Relaxed structures from a DFT study of Co on Sn's site in Zn2SnO4 (P4122)

They can include metastable forms and reference structures, such as a clean host or a free molecule. Learned potentials proposed many of the starting structures, and made any amorphous part.

A periodic cell (CoO64Sn15Zn32, charge +3, net moment 2 μB), relaxed in HSE06 with forces of up to 0.16 eV/Å left:
112
Lattice="6.133 6.133 -8.6148 6.133 -6.133 -8.6148 -6.133 6.133 -8.6148" pbc="T T T"
Zn 4.751 6.138 -23.719
O 6.015 4.54 -23.595
O 4.494 3.182 -21.598
O 4.552 6.054 -21.623
Zn 6.123 4.766 -21.521
O 7.718 3.196 -21.445
Zn 4.584 7.643 -20.51
O 2.925 4.554 -19.476
O 6.223 4.579 -19.465
Sn 7.575 3.073 -19.392
O 6.172 1.577 -19.26
O 9.056 1.587 -19.287
O 2.958 7.755 -19.29
O 2.883 1.577 -19.058
Zn 4.616 4.671 -18.367
O 7.654 0.121 -17.271
O 1.47 3.011 -17.291
O 7.746 2.971 -17.328
O 1.555 6.202 -17.302
O 1.597 9.02 -17.324
O 10.743 0.119 -17.192
Sn 9.2 1.446 -17.229
Zn 6.236 1.605 -17.193
Co 3.066 2.071 -17.232
O 4.661 3.012 -17.17
O 4.575 6.202 -17.16
Sn 3.066 7.521 -17.231
Zn 1.514 4.672 -16.095
Zn 1.505 10.075 -15.724
O 3.249 1.577 -15.404
O -0.04 1.577 -15.202
O 6.033 1.581 -15.178
O 9.34 1.586 -15.173
O 3.173 7.755 -15.171
O 5.969 -1.482 -15.096
Sn -1.445 3.071 -15.071
Sn 4.711 3.124 -15.068
Zn -1.389 6.157 -15.071
Zn 4.777 6.158 -15.062
O -0.055 7.757 -15.119
O 9.301 -1.582 -14.99
O -0.093 4.579 -14.997
O 3.205 4.554 -14.988
O 6.083 4.584 -15.026
Sn -1.506 9.186 -15.046
O 3.181 -1.613 -14.922
Zn 4.743 0.102 -14.894
Zn 1.567 1.546 -14.04
Zn 7.703 1.559 -13.998
Zn 1.546 7.642 -13.952
O 4.577 -2.916 -12.997
O -1.588 3.196 -13.017
O 4.565 3.204 -13.025
O -1.59 6.072 -12.951
O 4.581 6.066 -12.968
Sn 3.072 -1.442 -12.868
Zn 6.122 -1.394 -12.915
Sn 9.184 -1.43 -12.936
O 1.588 -0.06 -12.896
O 7.683 -0.068 -12.879
O 4.546 -0.05 -12.934
O 1.637 3.183 -12.863
Sn 3.083 4.702 -12.914
Zn 6.141 4.739 -12.932
Zn 0.008 4.766 -12.941
O 7.699 -2.928 -12.821
O 7.687 3.217 -12.85
O 1.58 6.053 -12.839
Zn 4.582 1.584 -11.816
Zn -1.569 7.678 -11.807
Zn 4.56 7.692 -11.848
O -3.183 4.521 -10.925
O 0.116 4.539 -10.866
O 2.962 4.551 -10.859
Sn 7.552 -3.011 -10.777
O 2.92 -1.58 -10.843
O 6.182 -1.549 -10.822
Zn 1.387 0.024 -10.776
Zn 7.487 0.025 -10.785
Sn 1.503 3.051 -10.8
Sn 7.574 3.079 -10.781
O 6.293 4.65 -10.752
O 6.23 -4.552 -10.669
O 0.053 1.623 -10.728
O 2.941 1.568 -10.678
O 6.208 1.609 -10.716
Zn 1.379 6.138 -10.743
Zn -1.508 3.946 -10.121
Zn 4.56 -1.503 -9.681
Zn 4.608 4.593 -9.672
Zn 6.027 -4.528 -8.654
O 1.571 0.098 -8.683
O 1.584 2.948 -8.728
O -2.496 5.667 -8.653
Zn 0.016 1.395 -8.612
Zn 6.114 1.395 -8.62
Sn 3.065 1.461 -8.617
O -3.681 5.675 -8.573
O 4.519 -3.16 -8.52
O 4.559 0.099 -8.549
O -1.599 2.887 -8.523
O 4.546 2.948 -8.503
Zn 1.572 -1.504 -7.551
Zn 1.522 4.594 -7.561
O 3.19 1.568 -6.554
O -0.077 1.609 -6.516
Sn -1.443 3.079 -6.451
O 3.211 -1.581 -6.389
Zn 1.55 1.585 -5.416
Sn 3.058 -1.443 -4.363
O 1.584 -0.049 -4.299
Zn 1.387 0.102 -2.339

A periodic cell (CoO64Sn15Zn32, charge +1, net moment 6 μB), relaxed in HSE06:
112
Lattice="6.133 6.133 -8.6148 6.133 -6.133 -8.6148 -6.133 6.133 -8.6148" pbc="T T T"
Zn 4.751 6.125 -23.707
O 4.535 3.191 -21.621
O 4.561 6.059 -21.601
Zn 6.127 4.75 -21.527
O 7.722 3.19 -21.446
Zn 4.578 7.672 -20.461
O 2.944 4.547 -19.475
Sn 7.575 3.058 -19.389
O 6.212 4.551 -19.437
O 6.187 1.553 -19.301
O 9.063 1.582 -19.29
O 2.928 7.732 -19.288
O 2.92 1.546 -19.192
Zn 4.587 4.562 -18.295
O 4.485 0.097 -17.34
O 7.679 0.089 -17.279
O 1.567 2.893 -17.307
O 7.722 2.935 -17.325
O 1.569 6.202 -17.283
O 1.589 9.07 -17.319
O 1.695 0.071 -17.184
O 10.729 0.101 -17.191
Sn 9.196 1.435 -17.232
Co 3.059 1.517 -17.229
Zn 6.148 1.491 -17.211
O 4.554 2.902 -17.158
O 4.564 6.206 -17.177
Sn 3.066 7.562 -17.231
Zn 1.543 4.562 -16.166
Zn 1.553 10.619 -16.077
O 3.228 1.526 -15.279
O -0.052 1.56 -15.172
O 9.336 1.581 -15.174
O 3.204 7.737 -15.176
O 6.023 -1.521 -15.057
O 6.043 1.569 -15.143
Sn -1.448 3.061 -15.069
Sn 4.663 3.077 -15.122
Zn -1.392 6.131 -15.078
Zn 4.758 6.145 -15.075
O -0.076 7.703 -15.124
Sn -1.453 9.187 -15.067
O 3.223 -1.556 -14.986
O 9.33 -1.589 -14.985
O 3.185 4.54 -14.993
O -0.083 4.552 -15.026
O 6.049 4.557 -15.043
O -0.078 10.685 -15.017
Zn 4.732 0.058 -14.949
Zn 1.582 1.539 -14.036
Zn 7.682 1.549 -13.999
Zn 1.553 7.671 -14.002
O 4.556 -2.928 -13.021
O -1.594 3.193 -13.014
O 4.543 3.188 -13.047
O -1.584 6.057 -12.959
O 4.564 6.054 -12.979
Sn 3.065 -1.452 -12.906
Zn 6.138 -1.418 -12.898
Sn 9.198 -1.442 -12.924
O 1.58 -0.078 -12.891
O 4.561 -0.08 -12.933
O 7.696 -0.079 -12.874
Sn 3.067 4.685 -12.931
Zn 6.127 4.725 -12.941
Zn 0.002 4.752 -12.937
O 1.573 6.054 -12.869
O 7.721 -2.939 -12.809
O 1.599 3.182 -12.849
O 7.711 3.204 -12.83
Zn 4.576 1.572 -11.834
Zn -1.585 7.677 -11.816
Zn 4.583 7.68 -11.85
O 2.928 -1.593 -10.857
O 2.937 4.54 -10.87
O -3.227 4.573 -10.857
O 6.219 -1.583 -10.802
Zn 1.388 -0.005 -10.768
Zn 7.51 0.005 -10.771
Sn 1.453 3.053 -10.788
Sn 7.567 3.071 -10.767
O 0.081 4.55 -10.841
O 6.233 4.597 -10.802
Zn 1.389 6.123 -10.765
O 6.223 -4.563 -10.703
Sn 7.611 -3.061 -10.737
O 0.075 1.569 -10.726
O 2.932 1.579 -10.676
O 6.203 1.584 -10.713
Zn -1.551 4.479 -9.78
Zn 4.579 -1.533 -9.694
Zn 4.587 4.587 -9.689
O 1.574 0.08 -8.669
O 1.582 2.937 -8.721
Zn 6.094 -4.597 -8.647
O 4.558 0.081 -8.563
Zn 0.003 1.385 -8.625
Zn 6.129 1.383 -8.608
Sn 3.066 1.45 -8.614
O 4.535 -3.19 -8.521
O -1.594 2.94 -8.533
O 4.547 2.94 -8.517
Zn 1.552 -1.538 -7.543
Zn 1.545 4.583 -7.547
O 3.198 1.58 -6.556
O -0.071 1.594 -6.521
Sn -1.438 3.08 -6.472
O 3.199 -1.592 -6.374
Zn 1.554 1.567 -5.395
Sn 3.061 -1.446 -4.324
O 1.569 -0.073 -4.283
Zn 1.403 0.045 -2.239

A periodic cell (CoO64Sn15Zn32, net moment 3 μB), relaxed in HSE06 with forces of up to 0.11 eV/Å left:
112
Lattice="6.133 6.133 -8.6148 6.133 -6.133 -8.6148 -6.133 6.133 -8.6148" pbc="T T T"
Zn 4.755 6.132 -23.699
O 4.559 3.21 -21.642
O 4.562 6.059 -21.595
Zn 6.132 4.745 -21.536
O 7.722 3.2 -21.44
Zn 4.574 7.684 -20.465
O 2.941 4.551 -19.487
Sn 7.579 3.063 -19.38
O 6.202 4.55 -19.417
O 2.937 1.564 -19.302
O 6.204 1.572 -19.329
O 9.07 1.583 -19.289
O 2.925 7.723 -19.292
Zn 4.559 4.548 -18.301
O 7.683 0.084 -17.28
O 4.383 0.18 -17.253
O 1.696 2.846 -17.299
O 7.711 2.926 -17.324
O 1.578 6.2 -17.277
O 1.596 9.086 -17.327
O 10.717 0.084 -17.184
O 1.732 0.169 -17.249
Zn 0.052 1.414 -17.218
Co 3.086 1.442 -17.224
Zn 6.093 1.407 -17.247
Sn 9.201 1.437 -17.232
O 4.438 2.85 -17.159
O 4.553 6.2 -17.185
Zn 0.005 7.516 -17.231
Sn 3.064 7.577 -17.233
Zn 1.57 4.543 -16.168
Zn 7.671 4.575 -16.159
O 3.178 1.576 -15.177
O 6.021 1.555 -15.161
O 9.324 1.584 -15.176
O 3.206 7.728 -15.173
O 6.026 -1.536 -15.055
Zn 4.66 0.03 -15.067
O -0.076 1.571 -15.127
Sn 4.631 3.039 -15.092
Sn -1.449 3.063 -15.082
O 6.021 4.526 -15.062
Zn -1.376 6.132 -15.084
Zn 4.747 6.126 -15.078
O -0.067 7.708 -15.133
Sn -1.428 9.207 -15.085
O -0.054 10.703 -15.05
O 3.212 -1.572 -14.971
O 9.338 -1.583 -14.995
O -0.07 4.549 -15.046
O 3.19 4.555 -14.977
Zn 1.566 1.55 -14.016
Zn 7.655 1.547 -14.023
Zn 1.557 7.685 -14
O 4.556 -2.931 -13.014
O -1.59 3.2 -13.023
O 4.539 3.201 -13.017
O -1.574 6.053 -12.982
O 4.562 6.057 -12.97
Sn 3.069 -1.444 -12.903
Zn 6.136 -1.397 -12.916
Sn 9.199 -1.441 -12.935
O 1.571 -0.079 -12.865
O 4.563 -0.081 -12.947
O 7.701 -0.075 -12.882
Zn -0.003 4.746 -12.928
Sn 3.064 4.694 -12.915
Zn 6.129 4.739 -12.93
O 1.569 6.06 -12.869
O 7.721 -2.928 -12.835
O 1.574 3.21 -12.821
O 7.704 3.198 -12.841
Zn 4.571 1.558 -11.84
Zn -1.576 7.683 -11.831
O 2.935 -1.591 -10.851
O -3.204 4.546 -10.883
O 2.928 4.55 -10.855
Sn 7.633 -3.1 -10.754
O 6.245 -1.607 -10.789
Zn 1.376 -0.001 -10.765
Zn 7.518 -0.01 -10.769
Sn 1.429 3.074 -10.762
Sn 7.569 3.07 -10.775
O 0.058 4.571 -10.799
O 6.239 4.592 -10.798
Zn 1.383 6.136 -10.769
O 6.231 -4.567 -10.695
O 0.066 1.575 -10.716
O 2.92 1.591 -10.673
O 6.207 1.573 -10.718
Zn 4.598 -1.56 -9.69
Zn -1.592 4.592 -9.708
Zn 4.594 4.587 -9.695
O 1.571 0.076 -8.663
O 1.583 2.932 -8.705
O 4.563 0.075 -8.572
Zn -0.004 1.381 -8.617
Sn 3.067 1.44 -8.616
O 4.564 -3.212 -8.525
O 4.549 2.932 -8.529
O -1.597 2.952 -8.524
Zn -4.539 4.617 -7.539
Zn 1.542 4.586 -7.54
O 3.212 1.592 -6.56
O -0.075 1.576 -6.517
Sn -1.436 3.073 -6.461
O 3.198 -1.589 -6.385
Zn 1.562 1.558 -5.39
Sn 3.061 -1.445 -4.332
O 1.567 -0.083 -4.286
Zn -1.524 1.549 -3.216
Zn 1.469 0.032 -2.152

A periodic cell (CoO64Sn15Zn32, net moment 1 μB), relaxed in HSE06 with forces of up to 0.23 eV/Å left:
112
Lattice="6.133 6.133 -8.6148 6.133 -6.133 -8.6148 -6.133 6.133 -8.6148" pbc="T T T"
Zn 4.744 6.129 -23.695
O 4.552 3.196 -21.628
O 4.561 6.055 -21.588
Sn 3.07 4.685 -21.539
Zn 6.138 4.748 -21.539
O 7.723 3.205 -21.442
Zn 4.574 7.688 -20.464
O 2.939 4.545 -19.479
Sn 7.584 3.066 -19.382
O 6.209 4.555 -19.423
O 6.218 1.571 -19.333
O 9.075 1.585 -19.291
O 2.922 7.72 -19.293
O 2.964 1.549 -19.156
Zn 4.566 4.555 -18.302
O 7.688 0.079 -17.283
Zn 6.08 1.393 -17.254
O 1.701 2.86 -17.286
O 7.712 2.928 -17.326
O 1.577 6.208 -17.278
O 1.593 9.09 -17.327
O 10.711 0.079 -17.182
O 1.73 0.195 -17.25
O 4.4 0.198 -17.222
Zn 0.056 1.394 -17.211
Sn 9.199 1.436 -17.232
Co 3.071 1.484 -17.233
O 4.434 2.863 -17.173
O 4.555 6.207 -17.187
Sn 3.067 7.587 -17.231
Zn 1.565 4.556 -16.163
Zn 7.675 4.577 -16.161
O 3.167 1.556 -15.308
O 6.029 1.566 -15.158
O 9.322 1.585 -15.174
O 3.208 7.721 -15.171
Zn 4.673 0.017 -15.117
O -0.085 1.57 -15.132
Sn 4.639 3.042 -15.12
Sn -1.453 3.065 -15.083
O 6.026 4.533 -15.063
Zn -1.383 6.136 -15.076
Zn 4.748 6.128 -15.083
O -0.069 7.705 -15.129
Sn -1.43 9.202 -15.078
O 3.21 -1.587 -14.977
O 9.335 -1.592 -14.983
O 6.038 -1.548 -15.048
O 3.19 4.548 -14.985
O -0.078 4.554 -15.042
O -0.059 10.702 -15.046
Zn 1.565 1.545 -14.053
Zn 7.653 1.545 -14.018
Zn 1.557 7.687 -14
O 4.563 -2.933 -13.013
O 4.56 -0.071 -12.982
O -1.592 3.205 -13.023
O 4.523 3.18 -13.048
O 4.562 6.048 -12.974
O -1.584 6.062 -12.964
Sn 3.074 -1.443 -12.92
Zn 6.133 -1.398 -12.917
O 1.582 -0.07 -12.885
O 7.701 -0.085 -12.878
Zn -0.006 4.749 -12.926
Sn 3.061 4.684 -12.925
Zn 6.131 4.737 -12.932
O 1.57 6.055 -12.877
O 7.739 -2.953 -12.801
O 1.578 3.196 -12.837
O 7.701 3.2 -12.839
Zn 4.571 1.551 -11.85
Zn -1.567 7.677 -11.795
O 2.939 -1.585 -10.862
O -3.21 4.543 -10.872
O 2.93 4.541 -10.866
O 6.241 -1.603 -10.788
Zn 1.382 0.003 -10.774
Zn 7.517 -0.006 -10.767
Sn 1.43 3.071 -10.772
Sn 7.566 3.068 -10.774
O 0.059 4.57 -10.803
O 6.225 4.583 -10.804
Zn 1.39 6.13 -10.772
O 6.233 -4.568 -10.695
Sn 7.627 -3.098 -10.726
O 0.069 1.572 -10.721
O 2.924 1.589 -10.677
O 6.202 1.572 -10.721
Zn 4.591 -1.556 -9.689
Zn -1.595 4.638 -9.688
Zn 4.586 4.582 -9.692
O 1.574 0.076 -8.667
O 1.584 2.932 -8.712
O 4.559 0.075 -8.569
Zn -0.002 1.384 -8.62
Sn 3.067 1.445 -8.617
Zn 6.134 1.385 -8.615
O 4.556 -3.207 -8.525
O 4.549 2.932 -8.523
O -1.594 2.957 -8.525
Zn -4.537 4.641 -7.55
Zn 1.547 4.582 -7.543
O 3.207 1.589 -6.558
O -0.071 1.574 -6.516
Sn -1.436 3.069 -6.464
O 3.194 -1.584 -6.373
Zn 1.56 1.551 -5.385
Sn 3.056 -1.442 -4.316
O 1.571 -0.071 -4.255
Zn -1.522 1.544 -3.219
Zn 1.458 0.014 -2.113

A periodic cell (CoO64Sn15Zn32, charge -1, net moment 4 μB), relaxed in HSE06:
112
Lattice="6.133 6.133 -8.6148 6.133 -6.133 -8.6148 -6.133 6.133 -8.6148" pbc="T T T"
Zn 4.745 6.135 -23.698
O 4.549 3.205 -21.634
O 4.555 6.058 -21.593
Zn 6.133 4.751 -21.54
O 7.72 3.202 -21.443
Zn 4.575 7.686 -20.467
O 2.939 4.566 -19.48
O 6.213 1.573 -19.351
Sn 7.577 3.068 -19.382
O 6.209 4.561 -19.435
O 2.941 1.581 -19.269
O 9.07 1.587 -19.293
O 2.929 7.717 -19.293
Zn 4.574 4.541 -18.287
O 1.643 0.091 -17.265
O 7.693 0.087 -17.286
Zn 6.046 1.384 -17.267
O 1.613 2.915 -17.307
O 7.722 2.939 -17.331
O 1.573 6.208 -17.278
O 1.585 9.065 -17.328
O 4.487 0.093 -17.201
O 10.704 0.087 -17.179
Zn 0.086 1.383 -17.198
Co 3.067 1.425 -17.232
Sn 9.199 1.447 -17.233
O 4.521 2.916 -17.158
O 4.559 6.208 -17.187
Zn 0.004 7.518 -17.232
Sn 3.066 7.575 -17.232
Zn 1.559 4.541 -16.178
Zn 7.667 4.573 -16.155
O 3.19 1.582 -15.196
O 9.328 1.587 -15.173
O 3.203 7.717 -15.171
Zn 4.667 0.016 -15.137
O -0.082 1.573 -15.113
O 6.04 1.565 -15.146
Sn 4.647 3.045 -15.123
Sn -1.445 3.068 -15.082
Zn -1.385 6.134 -15.076
Zn 4.747 6.123 -15.082
O -0.073 7.708 -15.127
Sn -1.44 9.203 -15.077
O 3.195 -1.601 -14.975
O 9.329 -1.585 -14.986
O 6.039 4.543 -15.035
O -0.077 4.561 -15.03
O 3.193 4.566 -14.984
O -0.071 10.694 -15.033
Zn 1.589 1.553 -14.041
Zn 7.654 1.55 -14.022
Zn 1.556 7.686 -13.998
O 4.551 -2.936 -13.014
O 4.558 -0.079 -12.972
O -1.589 3.202 -13.022
O 4.544 3.201 -13.033
O -1.577 6.06 -12.973
O 4.56 6.062 -12.97
Sn 3.07 -1.443 -12.919
Zn 6.134 -1.385 -12.924
Sn 9.193 -1.445 -12.92
O 1.576 -0.073 -12.878
O 7.705 -0.071 -12.88
Sn 3.072 4.688 -12.929
Zn 6.131 4.747 -12.926
Zn -0.001 4.751 -12.925
O 1.576 6.058 -12.872
O 7.721 -2.932 -12.817
O 1.583 3.205 -12.83
O 7.714 3.196 -12.837
Zn 4.578 1.558 -11.868
Zn -1.591 7.686 -11.809
O 2.936 -1.582 -10.861
O -3.196 4.532 -10.875
O 2.935 4.548 -10.864
O 6.226 -1.59 -10.815
Zn 1.384 0.002 -10.774
Zn 7.518 -0.011 -10.768
Sn 1.439 3.069 -10.772
Sn 7.572 3.066 -10.776
O 0.071 4.561 -10.817
O 6.222 4.57 -10.816
Zn 1.386 6.135 -10.767
O 6.224 -4.568 -10.704
Sn 7.619 -3.088 -10.727
O 0.072 1.575 -10.723
O 2.93 1.589 -10.678
O 6.204 1.572 -10.726
Zn 4.598 -1.56 -9.695
Zn -1.568 4.617 -9.678
Zn 4.595 4.597 -9.694
O 1.573 0.078 -8.666
O 1.584 2.936 -8.711
O 4.558 0.078 -8.57
Zn -0.005 1.385 -8.618
Sn 3.065 1.446 -8.618
O 4.543 -3.195 -8.519
O -1.586 2.933 -8.523
O 4.548 2.936 -8.524
Zn -4.566 4.617 -7.557
Zn 1.536 4.597 -7.541
O 3.203 1.588 -6.558
O -0.071 1.572 -6.51
Sn -1.44 3.065 -6.461
O 3.196 -1.583 -6.374
O -0.091 4.57 -6.419
Zn 1.554 1.558 -5.368
Sn 3.061 -1.443 -4.316
O 1.574 -0.079 -4.263
Zn -1.522 1.551 -3.213
Zn 1.464 0.015 -2.098

A periodic cell (CoO64Sn15Zn32, charge +3, net moment 2 μB), relaxed in DD-RSH-CAM:
112
Lattice="6.133 6.133 -8.6148 6.133 -6.133 -8.6148 -6.133 6.133 -8.6148" pbc="T T T"
Zn 4.75 6.129 -23.717
O 4.518 3.202 -21.631
O 4.557 6.044 -21.621
Zn 6.133 4.749 -21.537
O 7.724 3.195 -21.423
Zn 4.588 7.657 -20.492
O 2.922 4.565 -19.511
Sn 7.583 3.072 -19.385
O 6.227 4.562 -19.448
O 9.057 1.598 -19.269
O 2.945 7.75 -19.283
O 6.188 1.587 -19.238
O 2.906 1.642 -19.138
Zn 4.58 4.712 -18.415
O 7.676 0.118 -17.263
Co 3.066 1.754 -17.262
O 1.63 2.95 -17.283
O 7.735 2.962 -17.327
O 1.574 6.21 -17.287
O 1.598 9.024 -17.337
O 10.722 0.122 -17.198
Sn 9.198 1.448 -17.23
Zn 6.268 1.562 -17.181
O 4.526 2.943 -17.172
O 4.556 6.211 -17.172
Sn 3.064 7.548 -17.23
Zn 1.552 4.701 -16.051
Zn 1.571 10.319 -15.903
O 3.211 1.649 -15.345
O -0.061 1.588 -15.224
O 5.98 1.567 -15.2
O 9.337 1.598 -15.192
O 3.187 7.749 -15.178
O 5.98 -1.516 -15.074
Sn -1.453 3.073 -15.075
O 6.028 4.533 -15.058
Zn 4.748 6.146 -15.062
Zn -1.401 6.151 -15.075
O -0.078 7.728 -15.119
Sn -1.469 9.188 -15.067
O 9.333 -1.59 -14.992
Sn 4.648 3.093 -15.041
O -0.097 4.562 -15.015
O -0.089 10.673 -15.022
O 3.219 -1.599 -14.912
Zn 4.708 0.052 -14.898
O 3.209 4.569 -14.947
Zn 7.689 1.547 -14.003
Zn 1.537 1.56 -14.023
Zn 1.543 7.659 -13.971
O 4.567 -2.923 -13.003
Sn 9.192 -1.434 -12.958
O -1.596 3.195 -13.036
O 4.542 3.195 -13.017
O -1.593 6.049 -12.952
O 4.575 6.041 -12.951
Sn 3.068 -1.46 -12.87
Zn 6.128 -1.412 -12.912
O 1.592 -0.08 -12.897
O 4.546 -0.079 -12.92
O 7.69 -0.092 -12.892
Zn -0.001 4.745 -12.929
Sn 3.071 4.701 -12.887
Zn 6.132 4.715 -12.938
O 7.719 -2.935 -12.828
O 1.614 3.204 -12.833
O 7.693 3.211 -12.841
O 1.572 6.046 -12.839
Zn 4.575 1.562 -11.796
Zn -1.532 7.689 -11.837
Zn 4.571 7.683 -11.842
O -3.222 4.537 -10.929
O 2.931 4.546 -10.853
Sn 7.601 -3.033 -10.803
O 2.919 -1.589 -10.85
O 6.228 -1.591 -10.789
Zn 1.398 0.019 -10.772
Zn 7.514 0.015 -10.783
Sn 1.469 3.055 -10.782
Sn 7.574 3.065 -10.78
O 0.087 4.54 -10.828
O 6.282 4.617 -10.77
O 0.075 1.597 -10.727
O 2.926 1.589 -10.663
O 6.225 1.589 -10.716
Zn 1.378 6.129 -10.743
O 6.278 -4.563 -10.644
Zn -1.569 4.177 -9.948
Zn 4.567 -1.499 -9.684
Zn 4.598 4.583 -9.681
Zn 6 -4.561 -8.662
O 1.576 0.108 -8.672
O 1.585 2.94 -8.727
O -2.414 5.946 -8.678
O 4.552 0.109 -8.558
Zn 0.008 1.397 -8.615
Zn 6.122 1.396 -8.615
Sn 3.064 1.466 -8.615
O 4.524 -3.169 -8.519
O -1.601 2.89 -8.509
O 4.544 2.94 -8.506
O -3.691 5.926 -8.542
Zn 1.56 -1.501 -7.546
Zn 1.531 4.581 -7.549
O 3.202 1.591 -6.567
O -0.095 1.588 -6.514
O 3.209 -1.59 -6.381
Sn -1.443 3.066 -6.449
Zn 1.554 1.564 -5.431
Sn 3.061 -1.461 -4.359
O 1.58 -0.082 -4.314
Zn 1.406 0.054 -2.342

A periodic cell (CoO64Sn15Zn32, charge +3, net moment 4 μB), relaxed in DD-RSH-CAM with forces of up to 0.13 eV/Å left:
112
Lattice="6.133 6.133 -8.6148 6.133 -6.133 -8.6148 -6.133 6.133 -8.6148" pbc="T T T"
Zn 4.769 6.134 -23.716
O 4.519 3.197 -21.629
O 4.56 6.043 -21.613
Zn 6.134 4.744 -21.537
O 7.714 3.183 -21.403
Zn 4.588 7.663 -20.494
O 2.919 4.561 -19.519
O 6.238 4.58 -19.455
Sn 7.57 3.078 -19.362
O 9.031 1.587 -19.274
O 2.944 7.748 -19.28
O 2.861 1.582 -19.212
O 6.125 1.617 -19.144
Zn 4.588 4.789 -18.475
O 7.72 0.094 -17.262
O 1.568 2.94 -17.328
O 7.747 2.953 -17.312
O 1.574 6.205 -17.292
O 1.599 9.026 -17.339
O 10.751 0.128 -17.201
Sn 9.227 1.445 -17.237
Co 2.947 1.778 -17.22
O 4.492 3.032 -17.234
O 4.559 6.222 -17.176
Sn 3.059 7.548 -17.227
Zn 6.338 1.502 -17.137
Zn 1.526 4.651 -16.105
Zn 1.562 10.305 -15.897
O 3.275 1.621 -15.295
O -0.045 1.591 -15.21
O 6.005 1.559 -15.217
O 9.356 1.592 -15.196
O 3.186 7.746 -15.177
O 5.971 -1.508 -15.083
Sn -1.441 3.074 -15.068
Zn -1.394 6.15 -15.072
Zn 4.75 6.136 -15.073
O -0.074 7.73 -15.122
Sn -1.468 9.185 -15.066
O 9.34 -1.588 -14.995
Sn 4.684 3.068 -14.978
O 3.216 4.52 -14.976
O 6.034 4.527 -15.04
O -0.092 4.564 -15.01
O -0.089 10.671 -15.014
O 3.208 -1.601 -14.913
Zn 4.684 0.052 -14.89
Zn 7.727 1.545 -13.997
Zn 1.556 1.551 -14.008
Zn 1.54 7.656 -13.971
O 4.559 -2.929 -13.008
Sn 9.194 -1.434 -12.961
O -1.589 3.197 -13.031
O 4.555 3.2 -12.979
O 4.559 6.041 -12.97
O -1.591 6.051 -12.951
O 7.712 -2.917 -12.85
Sn 3.066 -1.471 -12.865
Zn 6.131 -1.408 -12.914
O 1.597 -0.089 -12.892
O 4.546 -0.086 -12.914
O 7.695 -0.086 -12.899
Sn 3.064 4.696 -12.898
Zn 6.135 4.738 -12.918
Zn -0.005 4.752 -12.927
O 1.615 3.204 -12.828
O 7.701 3.203 -12.847
O 1.571 6.049 -12.829
Zn 4.577 1.549 -11.781
Zn -1.614 7.682 -11.81
Zn 4.567 7.679 -11.848
O -3.21 4.525 -10.932
O 2.938 4.547 -10.86
Sn 7.589 -3.045 -10.816
O 2.919 -1.596 -10.843
O 6.226 -1.581 -10.813
Zn 1.41 0.028 -10.773
Zn 7.514 0.013 -10.786
Sn 1.475 3.06 -10.775
Sn 7.577 3.072 -10.784
O 0.098 4.55 -10.82
O 6.296 4.631 -10.777
O 6.239 -4.556 -10.679
O 0.077 1.604 -10.725
O 2.925 1.585 -10.658
O 6.229 1.595 -10.713
Zn 1.391 6.13 -10.738
Zn -1.564 4.171 -9.956
Zn 4.58 -1.501 -9.691
Zn 4.613 4.588 -9.684
Zn 6.015 -4.523 -8.677
O 1.578 0.106 -8.666
O 1.585 2.935 -8.723
O -2.454 5.972 -8.69
O 4.555 0.106 -8.56
Zn 0.013 1.404 -8.612
Zn 6.123 1.393 -8.616
Sn 3.068 1.463 -8.61
O 4.523 -3.164 -8.516
O -1.607 2.897 -8.507
O 4.544 2.942 -8.506
O -3.729 5.952 -8.531
Zn 1.564 -1.503 -7.537
Zn 1.538 4.566 -7.535
O 3.205 1.588 -6.565
O -0.099 1.59 -6.516
Sn -1.448 3.068 -6.45
O 3.216 -1.594 -6.38
Zn 1.552 1.569 -5.432
Sn 3.064 -1.459 -4.361
O 1.579 -0.09 -4.338
Zn 1.43 0.085 -2.362
